r²SCAN with a full core hole predicts that an O atom (neighbours Ga at 1.84 Å (which has 4 O), Ga at 1.85 Å (4 O), Ga at 2.15 Å (5 O)) in gallium zinc oxide (amorphous, 5 Ga per 1 Zn) (quenched, defect-free, sample ID 1, 1 eV broadening applied, energy calibrant: measured ZnO peak) (remark: such values missed their lab check; a learned potential made the glass) has an onset energy of the oxygen K-edge NEXAFS spectrum at the 0.25 Mb level of 532.43 eV, a centroid energy of the O K-edge absorption spectrum between 528 and 548 eV of 538.73 eV, a position of the 1st of 3 absorption peaks at the O K edge of 534.3 eV, an E_peak (O K-edge XAS, 2nd of 3 peaks) of 536.6 eV and an E_peak (O K-edge absorption, peak 3 of 3) of 539.6 eV.
r²SCAN with a full core hole gives an O atom (neighbours In at 2.06 Å (which has 5 O), In at 2.07 Å (6 O), In at 2.11 Å (6 O)) in amorphous In-Ga-Zn oxide (In:Ga:Zn = 5:1:6) (defect-free, quenched sample 6, 1 eV broadening, energy scale calibrated to ZnO's measured peak) (remark: such values missed their lab check; a learned potential made the glass) an onset energy of the oxygen K-edge NEXAFS spectrum at the 0.25 Mb level of 531.37 eV, a centroid energy of the O K-edge absorption spectrum between 528 and 548 eV of 538.48 eV, a position of the 1st of 3 absorption peaks at the O K edge of 532.7 eV, an E_peak (O K-edge XAS, 2nd of 3 peaks) of 537.4 eV and an E_peak (O K-edge absorption, peak 3 of 3) of 545.3 eV.
LAK with a full core hole on r²SCAN geometries predicts that an O atom (neighbours Ga at 1.82 Å (which has 4 O), Ga at 1.86 Å (4 O), In at 2.23 Å (6 O)) in indium gallium oxide (amorphous, 1 In per 5 Ga) (quenched, defect-free, sample ID 3, 1 eV broadening applied, energy calibrant: measured ZnO peak) (remark: such values missed their lab check; a learned potential made the glass) has an onset energy of the oxygen K-edge NEXAFS spectrum at the 0.25 Mb level of 532.70 eV, a centroid energy of the O K-edge absorption spectrum between 528 and 548 eV of 538.53 eV, a position of the 1st of 2 absorption peaks at the O K edge of 534.7 eV and an E_peak (O K-edge XAS, 2nd of 2 peaks) of 537.8 eV.
LAK with a full core hole on r²SCAN geometries predicts that an O atom (neighbours Ga at 1.91 Å (which has 6 O), In at 2.09 Å (5 O), In at 2.23 Å (6 O)) in indium gallium oxide (amorphous, 1 In per 2 Ga) (quenched, defect-free, sample ID 7, 1 eV broadening applied, energy calibrant: measured ZnO peak) (remark: such values missed their lab check; a learned potential made the glass) has an onset energy of the oxygen K-edge NEXAFS spectrum at the 0.25 Mb level of 531.47 eV, a centroid energy of the O K-edge absorption spectrum between 528 and 548 eV of 538.79 eV, a position of the 1st of 3 absorption peaks at the O K edge of 534.5 eV, an E_peak (O K-edge XAS, 2nd of 3 peaks) of 540.6 eV and an E_peak (O K-edge absorption, peak 3 of 3) of 546.4 eV.